compound	system	theory	remark	Gibbs energy rise at 25 °C (between the two points that set ωB97M-V's barrier) [kJ/mol]
the aqueous cleavage of the Si-O bond of SiH2(OH)-OSiH3 (a cluster model of hydrogen silsesquioxane) by OH⁻	3 further explicit waters, etchant at 1 mol/L, associative path	B3LYP-D4/C-PCM	this method missed its lab check	54.8
aqueous Si-N bond-breaking etch reaction between two HF molecules and the Si(NH<sub>2</sub>)<sub>3</sub>-NH<sub>2</sub> cluster model of SiN_x	associative reaction path, 1 M etchant as a preformed complex, 3 added explicit waters	B3LYP-D4/C-PCM	this method missed its lab check; ωB97M-V's Si-N barriers are far below those from measured etch rates	32.8
Si–N bond cleavage by F⁻ in the silicon nitride cluster model Si(OH)3-NHSi(OH)3 in aqueous solution	with 3 extra explicit water molecules and 1 M etchant, via an associative route	B3LYP-D4/C-PCM	this method missed its lab check; ωB97M-V's Si-N barriers are far below those from measured etch rates	61.0
Si-N cleavage reaction in silicon nitride wet etching by aqueous OH⁻ (model cluster Si(NH<sub>2</sub>)(OH)<sub>2</sub>-NHSiH<sub>3</sub>)	3 additional explicit water molecules, 1 M etchant, associative mechanism	B3LYP-D4/C-PCM	this method missed its lab check; probably overstates the barrier, as another protonated group would leave first; ωB97M-V's Si-N barriers are far below those from measured etch rates	43.1